## luzonite Ga0.75Al0.25As [P-43m, #215], substitutional Bi on the Al site, chemically ordered alloy
r2SCAN meta-GGA results
number of unpaired electrons in the +2 charge state: 0.0
number of unpaired electrons in the +1 charge state: 1
number of unpaired electrons in the 0 charge state: 0.0
Bi site-projected magnetic moment inside the PAW augmentation sphere, defect charge +1: -0.01 Bohr magnetons

## hafnon (hafnium silicate), substitutional Ta on the Si site
r2SCAN meta-GGA results
remark: the spin is unsure
number of unpaired electrons in the +1 charge state: 0.0
number of unpaired electrons in the 0 charge state: 1
number of unpaired electrons in the -2 charge state: 1
number of unpaired electrons in the -4 charge state: 1
number of unpaired electrons in the -5 charge state: 0.0
Ta site-projected magnetic moment inside the PAW augmentation sphere, defect charge 0: 0.60 Bohr magnetons

## ordered Mg0.5Zn0.5Se [P-4m2, #115], substitutional Sn on the Mg site, chemically ordered alloy
r2SCAN+rVV10 results
number of unpaired electrons in the +2 charge state: 0.0
number of unpaired electrons in the +1 charge state: 1
number of unpaired electrons in the 0 charge state: 0.0
Sn site-projected magnetic moment inside the PAW augmentation sphere, defect charge +1: 0.18 Bohr magnetons

## zinc-blende ZnS [F-43m], interstitial As
r2SCAN meta-GGA results
remark: the spin is unsure; a lower state may be missing; the guest may have taken a host atom's site
number of unpaired electrons in the +3 charge state: 0.0

## fluorite calcium fluoride, substitutional Re on the Ca site
r2SCAN meta-GGA results
remark: the spin is unsure
number of unpaired electrons in the +4 charge state: 1
number of unpaired electrons in the +3 charge state: 2
number of unpaired electrons in the +2 charge state: 1
number of unpaired electrons in the +1 charge state: 0.0
number of unpaired electrons in the 0 charge state: 3
number of unpaired electrons in the -1 charge state: 2

## silicon carbodiimide nitride [Aea2, #41], substitutional Nb on the C site
r2SCAN meta-GGA results
remark: the spin is unsure
number of unpaired electrons in the +2 charge state: 1
number of unpaired electrons in the +1 charge state: 0.0
number of unpaired electrons in the 0 charge state: 1
number of unpaired electrons in the -1 charge state: 0.0
number of unpaired electrons in the -2 charge state: 1
number of unpaired electrons in the -3 charge state: 0.0

## Al7BN8 [Cm, #8], substitutional Fe on the B site, chemically ordered alloy
r2SCAN meta-GGA results
number of unpaired electrons in the +2 charge state: 3
number of unpaired electrons in the +1 charge state: 4
number of unpaired electrons in the 0 charge state: 5
number of unpaired electrons in the -1 charge state: 4
Fe site-projected magnetic moment inside the PAW augmentation sphere, defect charge +2: 2.79 Bohr magnetons
Fe site-projected magnetic moment inside the PAW augmentation sphere, defect charge +1: 3.40 Bohr magnetons

## CdI2-type hafnium disulfide, Fe interstitial
r2SCAN+rVV10 results
remark: a lower state may be missing
number of unpaired electrons in the +3 charge state: 5
number of unpaired electrons in the +2 charge state: 4
number of unpaired electrons in the +1 charge state: 3
number of unpaired electrons in the 0 charge state: 2
Fe site-projected magnetic moment inside the PAW augmentation sphere, defect charge +3: 3.77 Bohr magnetons
Fe site-projected magnetic moment inside the PAW augmentation sphere, defect charge +2: 3.50 Bohr magnetons

## magnesium aluminate spinel, substitutional Bi on the Al site
r2SCAN meta-GGA results
number of unpaired electrons in the +2 charge state: 0.0
number of unpaired electrons in the +1 charge state: 1
number of unpaired electrons in the 0 charge state: 0.0
number of unpaired electrons in the -1 charge state: 1
number of unpaired electrons in the -2 charge state: 0.0
number of unpaired electrons in the -3 charge state: 1

## ceria (cerium dioxide), substitutional Mn on the Ce site
r2SCAN meta-GGA results
number of unpaired electrons in the +3 charge state: 0.0
number of unpaired electrons in the +2 charge state: 1
number of unpaired electrons in the +1 charge state: 2
number of unpaired electrons in the -1 charge state: 4
Mn site-projected magnetic moment inside the PAW augmentation sphere, defect charge +2: 0.95 Bohr magnetons
Mn site-projected magnetic moment inside the PAW augmentation sphere, defect charge +1: 1.76 Bohr magnetons

## ordered Mg0.5Zn0.5O [Pmc2_1, #26], substitutional Pb on the Zn site, chemically ordered alloy
r2SCAN meta-GGA results
number of unpaired electrons in the +2 charge state: 0.0
number of unpaired electrons in the +1 charge state: 1
number of unpaired electrons in the 0 charge state: 0.0
Pb site-projected magnetic moment inside the PAW augmentation sphere, defect charge +1: 0.16 Bohr magnetons

## wurtzite BeO [P63mc], Rh on Be's site
r2SCAN meta-GGA results
remark: the spin is unsure
number of unpaired electrons in the +3 charge state: 0.0
number of unpaired electrons in the +2 charge state: 1
number of unpaired electrons in the +1 charge state: 2
number of unpaired electrons in the 0 charge state: 3
number of unpaired electrons in the -1 charge state: 2
number of unpaired electrons in the -2 charge state: 1

## cubic La2O3 [Ia-3], B on O's site
r2SCAN meta-GGA results
number of unpaired electrons in the -2 charge state: 1
number of unpaired electrons in the -3 charge state: 0.0
B site-projected magnetic moment inside the PAW augmentation sphere, defect charge +4: 0.00 Bohr magnetons
B site-projected magnetic moment inside the PAW augmentation sphere, defect charge +2: 0.01 Bohr magnetons
B site-projected magnetic moment inside the PAW augmentation sphere, defect charge 0: 0.20 Bohr magnetons
B site-projected magnetic moment inside the PAW augmentation sphere, defect charge -2: 0.27 Bohr magnetons

## ordered AlSb0.125As0.875 [F-43m, #216], P interstitial, chemically ordered alloy
r2SCAN meta-GGA results
remark: a lower state may be missing; the guest may have taken a host atom's site
number of unpaired electrons in the +3 charge state: 0.0

## 2H-molybdenum ditelluride, O interstitial
r2SCAN+rVV10 results
remark: the spin is unsure; a lower state may be missing
number of unpaired electrons in the 0 charge state: 0.0
number of unpaired electrons in the -1 charge state: 1
O site-projected magnetic moment inside the PAW augmentation sphere, defect charge -1: 0.00 Bohr magnetons

## ZrSiO4 [I41/amd], interstitial Ag
r2SCAN meta-GGA results
remark: the spin is unsure; a lower state may be missing
number of unpaired electrons in the +3 charge state: 0.0
number of unpaired electrons in the +2 charge state: 1
number of unpaired electrons in the +1 charge state: 0.0
number of unpaired electrons in the -1 charge state: 0.0
Ag site-projected magnetic moment inside the PAW augmentation sphere, defect charge +2: 0.40 Bohr magnetons

## inverse spinel zinc orthostannate [P4_122, #91], substitutional Ba on the Zn site, substitutional on Wyckoff letter c (multiplicity 4), oxygen coordination number 4, mean neighbour distance 1.99 Å
r2SCAN meta-GGA results
number of unpaired electrons in the +1 charge state: 1
number of unpaired electrons in the 0 charge state: 0.0

## tungsten(VI) oxide [P2_1/c, #14], substitutional Mn on the W site
r2SCAN meta-GGA results
number of unpaired electrons in the -2 charge state: 3
number of unpaired electrons in the -4 charge state: 3
Mn site-projected magnetic moment inside the PAW augmentation sphere, defect charge -2: 2.57 Bohr magnetons
Mn site-projected magnetic moment inside the PAW augmentation sphere, defect charge -4: 2.27 Bohr magnetons

## ordered Ga0.5Al0.5Sb [P-4m2, #115], substitutional Cr on the Ga site, chemically ordered alloy
r2SCAN+rVV10 results
number of unpaired electrons in the 0 charge state: 3
number of unpaired electrons in the -1 charge state: 4
number of unpaired electrons in the -2 charge state: 5
Cr site-projected magnetic moment inside the PAW augmentation sphere, defect charge 0: 3.22 Bohr magnetons
Cr site-projected magnetic moment inside the PAW augmentation sphere, defect charge -1: 3.40 Bohr magnetons
Cr site-projected magnetic moment inside the PAW augmentation sphere, defect charge -2: 3.57 Bohr magnetons

## ordered ZnSe0.25S0.75 [P-43m, #215], substitutional Mn on the Zn site, chemically ordered alloy
r2SCAN meta-GGA results
number of unpaired electrons in the +1 charge state: 4
number of unpaired electrons in the 0 charge state: 5
Mn site-projected magnetic moment inside the PAW augmentation sphere, defect charge +1: 4.01 Bohr magnetons
Mn site-projected magnetic moment inside the PAW augmentation sphere, defect charge 0: 4.36 Bohr magnetons